DFT results

- CuBrCl (space group P2/m): rVV10 D(E) averaged from about 0.4 eV below to about 0.4 eV above E_F 0.504 states/eV per atom, spin polarisation in the vicinity of the Fermi level -21.72 %, highest zone-center phonon frequency of the computed cell 281.3 1/cm, largest atomic spin magnetic moment 0.473 μ_B
- Mg₄ZnCd₃Hg₄ (space group P-43m): MS-PBEl D(E) averaged from about 0.4 eV below to about 0.4 eV above E_F 0.374 states/eV per atom
- BeCu2SnTe4 (space group I-42m): MS1 D(E) averaged from about 0.4 eV below to about 0.4 eV above E_F 0.168 states/eV per atom
- Zr₃PdPt₂Zn₃In₃ (space group Imm2): optB88-vdW D(E) averaged from about 0.4 eV below to about 0.4 eV above E_F 0.377 states/eV per atom
- CuTi₂SbP₂ (space group Pmm2): r2SCAN D(E) averaged from about 0.4 eV below to about 0.4 eV above E_F 0.642 states/eV per atom, highest zone-center phonon frequency of the computed cell 319.0 1/cm, energy of mixing ΔE_mix (reference states: CuTi₂Sb₃ and CuTi₂P₃, both in space group P-4m2) 91.56 meV atom⁻¹
- Cr₃PtN (space group Pm-3m): HSE06 (remark: not the ground state; doubtful) D(E) averaged from about 0.4 eV below to about 0.4 eV above E_F 0.593 states/eV per atom
- Nb₂CuRh (space group C2/m): r2SCAN D(E) averaged from about 0.4 eV below to about 0.4 eV above E_F 0.736 states/eV per atom, highest zone-center phonon frequency of the computed cell 271.8 1/cm, energy of mixing ΔE_mix (reference states: NbRh and NbCu, both in space group P2/m) -28.00 meV atom⁻¹
- Ni₂PbO₄ (space group Fd-3m): PBEsol D(E) averaged from about 0.4 eV below to about 0.4 eV above E_F 0.521 states/eV per atom, spin polarisation in the vicinity of the Fermi level 41.39 %, largest atomic spin magnetic moment 0.862 μ_B
- CaCl2-type RuO₂ (space group Pnnm): PBEsol D(E) averaged from about 0.4 eV below to about 0.4 eV above E_F 0.683 states/eV per atom, highest zone-center phonon frequency of the computed cell 715.2 1/cm
- NbSn₂PtS₈ (space group P2/m): optPBE-vdW D(E) averaged from about 0.4 eV below to about 0.4 eV above E_F 0.297 states/eV per atom
- VGa (space group P2₁/m): HSE06 D(E) averaged from about 0.4 eV below to about 0.4 eV above E_F 0.356 states/eV per atom
- WReSSe3 (space group Pmn21): SCAN D(E) averaged from about 0.4 eV below to about 0.4 eV above E_F 0.355 states/eV per atom
- Mg2CaBN3 (space group P63/mmc), -1% biaxial strain in the (0001) plane: optB88-vdW D(E) averaged from about 0.4 eV below to about 0.4 eV above E_F 0.203 states/eV per atom, E(ε) − E(0) 1.630 meV atom⁻¹, direction-averaged in-plane stress σ_ip (positive for tension) -1.846 GPa
- CoSi₂ (space group I4/mcm), same cell size and shape as CoGe₂: PBEsol D(E) averaged from about 0.4 eV below to about 0.4 eV above E_F 0.431 states/eV per atom, highest zone-center phonon frequency of the computed cell 328.7 1/cm
- La₅YAu₄Li₂ (space group I4mm): HSE06 D(E) averaged from about 0.4 eV below to about 0.4 eV above E_F 0.749 states/eV per atom
- Nb₃CuAg (space group I4mm): MS1 D(E) averaged from about 0.4 eV below to about 0.4 eV above E_F 0.598 states/eV per atom